Computed values

We ran rev-vdW-DF2 on CH3* on CO-precovered Rh(111), 9.9 CO nm⁻² (1.01 nm² cell) and found that its d_min(C–Rh), adsorbate C to surface Rh is 2.11 Å and its d_max(C-H) within the adsorbate is 1.10 Å.